Relaxed structures from a DFT study of Al(CH3)2Cp adsorbed on Al-terminated Ni2Al3(10-11)

They can include metastable forms and reference structures, such as a clean host or a free molecule. Learned potentials proposed many of the starting structures, and made any amorphous part.

A slab (Al61C7H11Ni30), relaxed in rev-vdW-DF2 with the first 50 atoms held:
109
Lattice="11.7163 0 0 -5.5533 10.3166 0 0 0 27.5" pbc="T T F"
Al 5.361 1.13 6
Al 1.908 3.193 6
Al -1.546 5.256 6
Al 6.716 7.32 6
Al 3.262 9.383 6
Al 2.685 0.572 6.108
Al 8.154 1.882 6.054
Al -0.769 2.635 6.108
Al 4.7 3.946 6.054
Al 7.493 4.698 6.108
Al 1.246 6.009 6.054
Al 4.039 6.762 6.108
Al -2.208 8.072 6.054
Al 0.585 8.825 6.108
Al 6.055 10.136 6.054
Ni 9.837 0.777 7.418
Ni 6.383 2.841 7.418
Ni 2.929 4.904 7.418
Ni -0.524 6.967 7.418
Ni -3.978 9.031 7.418
Ni 7.162 0.221 7.528
Ni 3.708 2.284 7.528
Ni 0.254 4.348 7.528
Ni -3.2 6.411 7.528
Ni 5.063 8.474 7.528
Al 2.598 0.427 8.839
Al -0.856 2.49 8.839
Al 7.407 4.553 8.839
Al 3.953 6.617 8.839
Al 0.499 8.68 8.839
Al 5.391 1.179 8.892
Al 8.184 1.932 8.946
Al 1.937 3.243 8.892
Al 4.73 3.995 8.946
Al -1.517 5.306 8.892
Al 1.276 6.059 8.946
Al 6.746 7.369 8.892
Al -2.178 8.122 8.946
Al 3.292 9.433 8.892
Al 6.085 10.185 8.946
Ni 7.074 0.074 10.257
Ni 3.62 2.138 10.257
Ni 0.166 4.201 10.257
Ni -3.287 6.264 10.257
Ni 4.975 8.328 10.257
Ni 0.945 1.582 10.366
Ni 9.207 3.645 10.366
Ni 5.753 5.708 10.366
Ni 2.299 7.771 10.366
Ni -1.155 9.835 10.366
Al 8.111 1.807 11.638
Al 1.198 5.928 11.639
Al -2.261 7.989 11.638
Al 6.002 10.053 11.624
Al 5.449 1.223 11.73
Al -0.84 2.521 11.722
Al 1.965 3.317 11.72
Al 4.653 3.847 11.685
Al 7.431 4.573 11.73
Al 3.961 6.631 11.696
Al 0.502 8.701 11.704
Al 2.627 0.478 11.754
Al -1.497 5.354 11.759
Al 6.763 7.403 11.762
Al 3.311 9.47 11.774
Ni 9.862 0.854 13.248
Ni 0.826 1.395 13.196
Ni 9.127 3.439 13.241
Ni 3.01 4.981 13.225
Ni 5.651 5.531 13.191
Ni 2.183 7.605 13.181
Ni -3.937 9.083 13.229
Ni -1.287 9.652 13.215
Ni 6.399 2.942 13.278
Ni -0.457 7.033 13.255
Al 5.236 1.186 14.411
Al 7.917 1.568 14.376
Al 2.049 3.108 14.4
Al -1.536 5.229 14.449
Al 1.134 5.723 14.393
Al 4.072 6.836 14.441
Al -2.35 7.793 14.411
Al 0.616 8.935 14.435
Al 5.868 9.82 14.361
Al -0.738 2.599 14.534
Al 7.533 4.723 14.495
Al 6.734 7.273 14.458
Al 3.229 9.365 14.494
Al 2.592 0.472 14.602
Al 4.617 3.862 14.651
H 10.339 1.676 16.42
C 2.746 1.203 16.534
Al 0.669 3.868 16.472
C 2.538 2.75 16.622
C 3.978 3.358 16.59
C 4.164 1.03 16.948
C -0.758 2.438 16.933
C 4.833 2.221 16.994
H 4.611 0.06 17.177
H 2.029 0.638 17.154
H 5.892 2.325 17.242
H 4.084 4.263 17.21
H -1.476 3.04 17.515
H -0.147 1.832 17.628
H 2.167 2.939 17.664
H 1.556 5.92 17.811
C 0.701 5.23 17.904
H -0.217 5.84 17.89
H 0.771 4.748 18.895

A slab (Al61C7H11Ni30), relaxed in rev-vdW-DF2 with the first 50 atoms held:
109
Lattice="11.7163 0 0 -5.5533 10.3166 0 0 0 27.5" pbc="T T F"
Al 5.361 1.13 6
Al 1.908 3.193 6
Al -1.546 5.256 6
Al 6.716 7.32 6
Al 3.262 9.383 6
Al 2.685 0.572 6.108
Al 8.154 1.882 6.054
Al -0.769 2.635 6.108
Al 4.7 3.946 6.054
Al 7.493 4.698 6.108
Al 1.246 6.009 6.054
Al 4.039 6.762 6.108
Al -2.208 8.072 6.054
Al 0.585 8.825 6.108
Al 6.055 10.136 6.054
Ni 9.837 0.777 7.418
Ni 6.383 2.841 7.418
Ni 2.929 4.904 7.418
Ni -0.524 6.967 7.418
Ni -3.978 9.031 7.418
Ni 7.162 0.221 7.528
Ni 3.708 2.284 7.528
Ni 0.254 4.348 7.528
Ni -3.2 6.411 7.528
Ni 5.063 8.474 7.528
Al 2.598 0.427 8.839
Al -0.856 2.49 8.839
Al 7.407 4.553 8.839
Al 3.953 6.617 8.839
Al 0.499 8.68 8.839
Al 5.391 1.179 8.892
Al 8.184 1.932 8.946
Al 1.937 3.243 8.892
Al 4.73 3.995 8.946
Al -1.517 5.306 8.892
Al 1.276 6.059 8.946
Al 6.746 7.369 8.892
Al -2.178 8.122 8.946
Al 3.292 9.433 8.892
Al 6.085 10.185 8.946
Ni 7.074 0.074 10.257
Ni 3.62 2.138 10.257
Ni 0.166 4.201 10.257
Ni -3.287 6.264 10.257
Ni 4.975 8.328 10.257
Ni 0.945 1.582 10.366
Ni 9.207 3.645 10.366
Ni 5.753 5.708 10.366
Ni 2.299 7.771 10.366
Ni -1.155 9.835 10.366
Al 8.118 1.8 11.641
Al 1.191 5.938 11.641
Al 2.613 0.451 11.724
Al 5.432 1.225 11.742
Al -0.85 2.497 11.698
Al 1.958 3.3 11.741
Al 4.647 3.856 11.665
Al 7.426 4.578 11.714
Al 3.966 6.645 11.714
Al 6.774 7.417 11.735
Al -2.277 7.975 11.706
Al 0.502 8.688 11.698
Al 6.002 10.028 11.706
Al -1.482 5.346 11.772
Al 3.311 9.482 11.772
Ni 0.858 1.423 13.178
Ni 9.085 3.466 13.197
Ni 5.657 5.546 13.171
Ni 2.2 7.579 13.197
Ni -3.94 9.094 13.22
Ni -1.252 9.683 13.178
Ni 9.938 0.86 13.305
Ni 6.436 2.921 13.263
Ni 2.976 4.988 13.265
Ni -0.499 7.095 13.305
Al 5.289 1.162 14.412
Al 7.982 1.544 14.393
Al -0.699 2.796 14.414
Al 1.97 3.144 14.412
Al 1.03 5.697 14.394
Al 6.727 7.338 14.443
Al 0.694 8.963 14.413
Al 4.605 3.785 14.495
Al 7.5 4.752 14.482
Al -1.664 5.339 14.461
Al 4.083 6.793 14.482
Al 3.391 9.318 14.461
Al 2.625 0.472 14.573
Al -2.287 8.03 14.691
Al 6.056 10.045 14.69
C -2.717 8.709 16.612
C -4.857 9.989 16.611
C -3.301 10.162 16.629
Al 3.426 1.784 16.708
C -3.865 7.888 17.069
C 6.678 8.589 17.069
H 0.175 0.423 17.229
H -1.81 8.605 17.23
H 5.621 0.402 17.314
H 1.197 3.112 17.32
H 7.944 6.838 17.354
H 5.709 8.175 17.353
H 2.484 0.235 17.653
C 5.077 1.278 17.698
H 5.791 2.117 17.737
C 2.225 3.019 17.704
H 2.651 4.035 17.748
H 4.775 1.053 18.738
H 2.159 2.644 18.742

A slab (Al61C7H11Ni30), relaxed in rev-vdW-DF2 with the first 50 atoms held:
109
Lattice="11.7163 0 0 -5.5533 10.3166 0 0 0 27.5" pbc="T T F"
Al 5.361 1.13 6
Al 1.908 3.193 6
Al -1.546 5.256 6
Al 6.716 7.32 6
Al 3.262 9.383 6
Al 2.685 0.572 6.108
Al 8.154 1.882 6.054
Al -0.769 2.635 6.108
Al 4.7 3.946 6.054
Al 7.493 4.698 6.108
Al 1.246 6.009 6.054
Al 4.039 6.762 6.108
Al -2.208 8.072 6.054
Al 0.585 8.825 6.108
Al 6.055 10.136 6.054
Ni 9.837 0.777 7.418
Ni 6.383 2.841 7.418
Ni 2.929 4.904 7.418
Ni -0.524 6.967 7.418
Ni -3.978 9.031 7.418
Ni 7.162 0.221 7.528
Ni 3.708 2.284 7.528
Ni 0.254 4.348 7.528
Ni -3.2 6.411 7.528
Ni 5.063 8.474 7.528
Al 2.598 0.427 8.839
Al -0.856 2.49 8.839
Al 7.407 4.553 8.839
Al 3.953 6.617 8.839
Al 0.499 8.68 8.839
Al 5.391 1.179 8.892
Al 8.184 1.932 8.946
Al 1.937 3.243 8.892
Al 4.73 3.995 8.946
Al -1.517 5.306 8.892
Al 1.276 6.059 8.946
Al 6.746 7.369 8.892
Al -2.178 8.122 8.946
Al 3.292 9.433 8.892
Al 6.085 10.185 8.946
Ni 7.074 0.074 10.257
Ni 3.62 2.138 10.257
Ni 0.166 4.201 10.257
Ni -3.287 6.264 10.257
Ni 4.975 8.328 10.257
Ni 0.945 1.582 10.366
Ni 9.207 3.645 10.366
Ni 5.753 5.708 10.366
Ni 2.299 7.771 10.366
Ni -1.155 9.835 10.366
Al 8.082 1.824 11.627
Al 1.221 5.931 11.639
Al 6.019 10.044 11.644
Al 2.608 0.442 11.713
Al 5.42 1.211 11.75
Al -0.856 2.509 11.681
Al 4.634 3.843 11.697
Al -1.456 5.353 11.747
Al -2.269 7.969 11.702
Al 0.513 8.685 11.695
Al 1.952 3.288 11.758
Al 7.448 4.613 11.771
Al 3.984 6.673 11.769
Al 6.763 7.407 11.814
Al 3.303 9.5 11.753
Ni 5.669 5.536 13.113
Ni 9.903 0.897 13.23
Ni 0.824 1.424 13.164
Ni 6.389 2.91 13.212
Ni 9.079 3.462 13.201
Ni 2.983 4.97 13.238
Ni 2.205 7.581 13.224
Ni -1.252 9.668 13.177
Ni -0.474 7.096 13.265
Ni -3.878 9.083 13.316
Al 5.263 1.196 14.431
Al 7.945 1.549 14.356
Al -0.7 2.803 14.407
Al 1.976 3.166 14.44
Al -1.714 5.354 14.385
Al 1.039 5.696 14.376
Al 0.69 8.97 14.412
Al 3.373 9.321 14.428
Al 5.934 9.891 14.4
Al 2.676 0.63 14.461
Al 6.748 7.261 14.553
Al 4.637 3.878 14.715
Al 7.4 4.529 14.681
Al 4.01 6.661 14.654
Al -2.221 8.003 14.72
C 5.204 4.719 16.5
C 4.867 6.237 16.465
C 6.242 6.96 16.537
C 6.75 4.641 16.618
H -1.534 9.256 16.631
Al -2.608 6.28 16.819
C -2.264 8.455 16.851
H 6.168 7.944 17.031
H -3.237 8.928 17.05
H 7.087 3.753 17.18
C 7.195 5.985 17.237
H 4.694 4.221 17.343
H 4.211 6.52 17.309
H -0.123 5.841 17.546
H -1.111 4.388 17.799
H -1.869 8.078 17.817
C -1.117 5.487 17.866
H 6.991 5.98 18.333
H -1.24 5.753 18.931

A slab (Al61C7H11Ni30), relaxed in rev-vdW-DF2 with the first 50 atoms held:
109
Lattice="11.7163 0 0 -5.5533 10.3166 0 0 0 27.5" pbc="T T F"
Al 5.361 1.13 6
Al 1.908 3.193 6
Al -1.546 5.256 6
Al 6.716 7.32 6
Al 3.262 9.383 6
Al 2.685 0.572 6.108
Al 8.154 1.882 6.054
Al -0.769 2.635 6.108
Al 4.7 3.946 6.054
Al 7.493 4.698 6.108
Al 1.246 6.009 6.054
Al 4.039 6.762 6.108
Al -2.208 8.072 6.054
Al 0.585 8.825 6.108
Al 6.055 10.136 6.054
Ni 9.837 0.777 7.418
Ni 6.383 2.841 7.418
Ni 2.929 4.904 7.418
Ni -0.524 6.967 7.418
Ni -3.978 9.031 7.418
Ni 7.162 0.221 7.528
Ni 3.708 2.284 7.528
Ni 0.254 4.348 7.528
Ni -3.2 6.411 7.528
Ni 5.063 8.474 7.528
Al 2.598 0.427 8.839
Al -0.856 2.49 8.839
Al 7.407 4.553 8.839
Al 3.953 6.617 8.839
Al 0.499 8.68 8.839
Al 5.391 1.179 8.892
Al 8.184 1.932 8.946
Al 1.937 3.243 8.892
Al 4.73 3.995 8.946
Al -1.517 5.306 8.892
Al 1.276 6.059 8.946
Al 6.746 7.369 8.892
Al -2.178 8.122 8.946
Al 3.292 9.433 8.892
Al 6.085 10.185 8.946
Ni 7.074 0.074 10.257
Ni 3.62 2.138 10.257
Ni 0.166 4.201 10.257
Ni -3.287 6.264 10.257
Ni 4.975 8.328 10.257
Ni 0.945 1.582 10.366
Ni 9.207 3.645 10.366
Ni 5.753 5.708 10.366
Ni 2.299 7.771 10.366
Ni -1.155 9.835 10.366
Al 8.098 1.805 11.622
Al 4.651 3.865 11.628
Al 6.007 10.032 11.627
Al 2.616 0.436 11.684
Al 5.412 1.225 11.73
Al -0.853 2.511 11.681
Al 1.97 3.29 11.723
Al 1.169 5.929 11.688
Al 3.958 6.641 11.7
Al -2.254 7.964 11.716
Al 0.501 8.674 11.736
Al 3.318 9.475 11.739
Al 7.451 4.616 11.763
Al -1.49 5.346 11.835
Al 6.762 7.404 11.81
Ni 0.841 1.415 13.093
Ni 9.903 0.852 13.213
Ni 6.406 2.905 13.198
Ni 9.071 3.443 13.197
Ni 2.959 4.976 13.206
Ni 5.668 5.526 13.174
Ni 2.192 7.595 13.207
Ni -3.933 9.118 13.212
Ni -1.233 9.69 13.17
Ni -0.442 7.077 13.517
Al 2.672 0.631 14.435
Al 5.281 1.185 14.404
Al 7.948 1.499 14.364
Al -0.74 2.653 14.416
Al 1.853 3.173 14.388
Al 4.523 3.734 14.404
Al 4.059 6.738 14.438
Al 3.414 9.3 14.403
Al 5.986 9.969 14.421
Al 0.71 9.023 14.522
Al 7.372 4.518 14.635
Al -1.55 5.175 14.562
Al 1.227 5.756 14.578
Al 6.618 7.363 14.583
Al -2.331 8.082 14.606
C 7.522 6.846 16.344
Al -0.144 7.155 16.271
C 7.899 5.337 16.392
C -2.271 5.316 16.484
H 2.366 5.393 16.523
C -2.856 7.619 16.512
C 1.445 5.902 16.857
C 0.516 9.023 16.909
H 1.515 9.481 16.887
H -0.241 9.82 16.947
H -1.894 4.425 17.015
C -1.839 6.641 17.124
H -2.973 8.557 17.083
H 6.804 7.082 17.151
H 7.429 4.847 17.265
H 0.882 5.15 17.433
H 1.83 6.673 17.551
H 0.466 8.529 17.905
H -1.896 6.606 18.233

A slab (Al61C7H11Ni30), relaxed in rev-vdW-DF2 with the first 50 atoms held:
109
Lattice="11.7163 0 0 -5.5533 10.3166 0 0 0 27.5" pbc="T T F"
Al 5.361 1.13 6
Al 1.908 3.193 6
Al -1.546 5.256 6
Al 6.716 7.32 6
Al 3.262 9.383 6
Al 2.685 0.572 6.108
Al 8.154 1.882 6.054
Al -0.769 2.635 6.108
Al 4.7 3.946 6.054
Al 7.493 4.698 6.108
Al 1.246 6.009 6.054
Al 4.039 6.762 6.108
Al -2.208 8.072 6.054
Al 0.585 8.825 6.108
Al 6.055 10.136 6.054
Ni 9.837 0.777 7.418
Ni 6.383 2.841 7.418
Ni 2.929 4.904 7.418
Ni -0.524 6.967 7.418
Ni -3.978 9.031 7.418
Ni 7.162 0.221 7.528
Ni 3.708 2.284 7.528
Ni 0.254 4.348 7.528
Ni -3.2 6.411 7.528
Ni 5.063 8.474 7.528
Al 2.598 0.427 8.839
Al -0.856 2.49 8.839
Al 7.407 4.553 8.839
Al 3.953 6.617 8.839
Al 0.499 8.68 8.839
Al 5.391 1.179 8.892
Al 8.184 1.932 8.946
Al 1.937 3.243 8.892
Al 4.73 3.995 8.946
Al -1.517 5.306 8.892
Al 1.276 6.059 8.946
Al 6.746 7.369 8.892
Al -2.178 8.122 8.946
Al 3.292 9.433 8.892
Al 6.085 10.185 8.946
Ni 7.074 0.074 10.257
Ni 3.62 2.138 10.257
Ni 0.166 4.201 10.257
Ni -3.287 6.264 10.257
Ni 4.975 8.328 10.257
Ni 0.945 1.582 10.366
Ni 9.207 3.645 10.366
Ni 5.753 5.708 10.366
Ni 2.299 7.771 10.366
Ni -1.155 9.835 10.366
Al 8.11 1.795 11.632
Al 4.656 3.859 11.641
Al 1.181 5.933 11.628
Al 6.008 10.054 11.635
Al 2.601 0.447 11.712
Al -0.838 2.502 11.71
Al 7.425 4.585 11.725
Al -1.484 5.341 11.749
Al 3.954 6.622 11.681
Al -2.263 7.971 11.697
Al 0.526 8.722 11.743
Al 5.414 1.222 11.795
Al 1.956 3.294 11.757
Al 6.761 7.421 11.752
Al 3.321 9.453 11.807
Ni 0.827 1.382 13.222
Ni 9.104 3.465 13.169
Ni 2.974 5.008 13.245
Ni 5.649 5.531 13.182
Ni -0.495 7.047 13.243
Ni 2.178 7.571 13.163
Ni -1.243 9.69 13.159
Ni 9.899 0.853 13.262
Ni 6.427 2.926 13.267
Ni -3.907 9.09 13.257
Al 8.01 1.631 14.388
Al 1.927 3.16 14.441
Al 4.53 3.691 14.403
Al -1.63 5.289 14.423
Al 1.052 5.721 14.388
Al 4.122 6.899 14.395
Al 6.832 7.244 14.428
Al 5.861 9.773 14.376
Al 2.687 0.564 14.513
Al -0.726 2.729 14.456
Al 7.499 4.688 14.511
Al 3.174 9.38 14.531
Al 5.365 1.12 14.573
Al -2.236 7.978 14.647
Al 0.53 8.778 14.601
C 5.077 0.461 16.535
C -1.662 8.591 16.543
C -0.231 9.239 16.615
C 3.631 0.609 16.846
H 1.364 6.182 16.949
Al 1.989 8.768 16.9
C -2.565 9.711 16.874
H 3.168 1.558 17.124
H -3.623 9.576 17.117
H 5.73 1.047 17.199
H -1.779 7.713 17.197
C 1.986 6.883 17.538
H 3.002 6.455 17.575
H 8.104 0.867 17.747
H 0.102 9.006 17.659
C 2.563 10.17 18.177
H 3.6 9.968 18.492
H 1.583 6.85 18.566
H 1.939 10.18 19.088
